crystal	space group	system	method	remark	result
BaMnN<sub>3</sub>	Cmcm	-	SevenNet-l3i5 (machine-learned potential)	without LO-TO splitting	ω<sub>max</sub>(Γ) 1397 1/cm
YAgSeS	P3m1	(0001) in-plane biaxial strain of -0.5%	BLYP	-	calculated band gap 1.8 eV
CaIrRh	Imma	-	MACE-MPA-0 (machine-learned potential)	-	volume per atom 18 Å³ per atom
AgPd	I41/amd	-	GGA-PBEsol	-	resistivity ρ at 300 K 3 μΩ-cm
CoMo3	Immm	-	r²SCAN+rVV10	-	formation energy per atom 0.2 eV atom⁻¹
LiTaIrAl	F-43m	-	r²SCANh	-	calculated E<sub>g</sub>^dir 2.108 eV
ZrGe<sub>2</sub>	Cmcm	-	GGA-PBEsol	without LO-TO splitting	ω<sub>max</sub>(Γ) 256 1/cm
CaCdAsH	P6<sub>3</sub>mc	ε_[11-20] = +1.5%, uniaxial	GAM	doubtful	static ε<sub>r</sub> 24
CsZnI3	Cmc21	-	DFT-LDA	-	mean high-frequency relative permittivity 3.692; polarization-averaged long-wavelength refractive index 1.921; minimum optical phonon frequency ω<sub>min</sub> at the Γ point (imaginary modes negative) 16.98 1/cm
GeSi<sub>6</sub>C	P3m1	-	DFT-LDA	-	DOS within ~0.2 eV of E<sub>F</sub> 0.108 states/eV per atom
BaCaCu<sub>4</sub>Si<sub>4</sub>N<sub>2</sub>	Cmmm	-	DFT-LDA	-	DOS within ~0.4 eV of E<sub>F</sub> 0.304 states/eV per atom
ZnAl2SnO6	P-3m1	+2.4% biaxial strain in the (0001) plane	MACE-MPA-0+D3(BJ) (machine-learned potential)	-	E(ε) − E(0) 11.27 meV atom⁻¹; average in-plane normal stress (+ tensile, − compressive) 6.118 GPa
In<sub>2</sub>Al<sub>2</sub>Te<sub>3</sub>S<sub>3</sub>	Cm	-	PBEsol+D3(BJ)	doubtful: it includes the strain energy of another functional's geometry	energy relative to the composition-weighted average of InAlS<sub>3</sub> and InAlTe<sub>3</sub> in their C2/m forms 26.40 meV atom⁻¹
InGa<sub>2</sub>AlSb<sub>4</sub>	I-42m	-	SevenNet-0 (machine-learned potential)	-	elastic stiffness c44 16.55 GPa; ν<sub>H</sub> 0.341; empirical Vickers hardness estimate 2.182 GPa; longitudinal wave velocity of the polycrystalline aggregate 3.452 km s⁻¹; transverse acoustic velocity v<sub>T</sub> in polycrystalline form 1.695 km s⁻¹; Debye temperature (elastic) 179.0 K
MgCuAl	I4mm	at the lattice parameters of MgZnAl	SCAN	-	DOS within ~0.2 eV of E<sub>F</sub> 0.322 states/eV per atom
Ti<sub>6</sub>C<sub>3</sub>N<sub>2</sub>	C2/m	-	AM05	-	DOS within ~0.4 eV of E<sub>F</sub> 0.355 states/eV per atom
TaWNb	Amm2	-	SevenNet-0 (machine-learned potential)	-	formation energy per atom -0.1 eV atom⁻¹
SrPt2B2N	I4/mmm	at 5 GPa	rev-vdW-DF2	-	DOS within ~0.2 eV of E<sub>F</sub> 0.253 states/eV per atom
CsAlS<sub>2</sub>	C2/c	ε_[010] = +1.6%, uniaxial	sX-LDA	-	calculated E<sub>g</sub>^dir 3.813 eV
TaNiGa	I4mm	-	HSE	-	elastic stiffness c13 158.3 GPa; elastic stiffness c33 248.9 GPa; elastic stiffness c44 118.8 GPa; ν<sub>H</sub> 0.314; longitudinal wave velocity of the polycrystalline aggregate 4.954 km s⁻¹; transverse acoustic velocity v<sub>T</sub> in polycrystalline form 2.580 km s⁻¹
MnFeSi4	P4/mmm	-	PET-OMat-S (machine-learned potential)	-	volume per atom 13 Å³ per atom
Ni<sub>2</sub>InSb	P-6m2	-	GGA-PBEsol	-	⟨ρλ⟩ (orientational average) 9.160 10⁻¹⁶ Ω m²; in-plane ρλ product 7.249 10⁻¹⁶ Ω m²; ρ<sub>0λ</sub> along c 19.38 10⁻¹⁶ Ω m²; ν<sub>H</sub> 0.328; longitudinal wave velocity of the polycrystalline aggregate 4.657 km s⁻¹; transverse acoustic velocity v<sub>T</sub> in polycrystalline form 2.355 km s⁻¹
NiAs-type BaO	P6<sub>3</sub>/mmc	biaxially strained by -3% in the (11-20) plane, cell otherwise fixed	rigid-ion Morse (force field)	-	minimum optical phonon frequency ω<sub>min</sub> at the Γ point (imaginary modes negative) 94.77 1/cm
CsRb2SbF6	R3	-	PBEsol+D3	-	volume per atom 20 Å³ per atom